crystal; symmetry; system; theory; remark; work function [eV]
rhombohedral BiGeScTe₄; #160; atomically thin sheet, 2 layers thick; rev-vdW-DF2; doubtful; 5.96
(311) L12 AgPt₃ surface; -; film thickness 5.9 Å; SOGGA; -; 5.10
(001) tetragonal Ge₄Ni₃Pd₄Ti surface; #111; film thickness 6.4 Å; r2SCAN; -; 4.65
(110) monoclinic C₂Hf₄N₃Zr surface; #12; film thickness 9.1 Å; optB88-vdW; -; 4.18
(112̄0) rhombohedral Co₂IrPt surface; #166; film thickness 4.0 Å; r2SCAN; -; 4.53
TiB; Pnma; (110) surface, 6.8 Å film; r2SCAN; -; 3.84
(101) tetragonal Al₅Ni₃Pt₂ surface; #123; film thickness 11.6 Å; BEEF-vdW; -; 4.53
BaCuGa2; Cmcm; (001) surface, 14.2 Å film; HSE06; -; 3.07
NNi₆Pd₂; -; slab model of the (111) surface, ≈8-Å-thick layer, indices in the ordered crystal's lattice basis; r2SCAN; -; 5.17
Ag₄Au; -; slab model of the (110) surface, ~9 Å slab cut parallel to {210} of the cubic parent structure, with In occupying the outermost Ag sites; r2SCAN; -; 4.24
TiIrPdCu; F-43m; (110) surface, 8.5 Å film; r²SCAN+SOC; doubtful: the cells may differ in a second way, such as a distortion that only some of them made, so their differences needn't come from the stated change; 4.57
(0001) hexagonal AsFe₃ surface; #194; film thickness 4.2 Å; LDA; -; 4.45
(111) cubic NbRh₃ surface; #221; film thickness 6.7 Å; mBEEF; -; 5.04
(001) orthorhombic AgAl surface; #59; film thickness 14.2 Å; PBEsol; -; 4.15
Ag2Cu7; I4/mmm; (110) surface, 7.7 Å film; LDA; -; 4.92
(110) tetragonal CuRh₄Zr₅ surface; #123; film thickness 9.3 Å; AM05; -; 3.26
(110) tetragonal CoPdTi₂ surface; #123; film thickness 5.9 Å; PBEsol; -; 4.09
(112̄0) rhombohedral Bi₂HgSn surface; #166; film thickness 4.4 Å; r2SCAN; -; 4.54
(101) tetragonal Al₄CuMo surface; #123; film thickness 6.7 Å; r2SCAN; doubtful: the cells may differ in a second way, such as a distortion that only some of them made, so their differences needn't come from the stated change; 4.34
(101̄0) trigonal Ge₂LaPt₂Sc surface; #164; film thickness 15.1 Å; v2-sregTM; -; 4.70
In₂Te; -; slab model of the (110) surface, ca. 12 Å thick, outermost indium exchanged for thallium; HISS; doubtful: this k-mesh is coarse for a metal; 4.47
Hf₃PdRu₂; -; slab model of the (101) surface, ~12 Å slab cut parallel to the {310} planes of the cubic parent structure; HSE06; -; 3.58
(100) tetragonal AlHf₄P surface; #97; film thickness 6.5 Å; LDA; -; 2.95
monoclinic CrS₆V₂; #12; atomically thin sheet, 2 layers thick; r2SCAN; doubtful: the cells may differ in a second way, such as a distortion that only some of them made, so their differences needn't come from the stated change; 5.99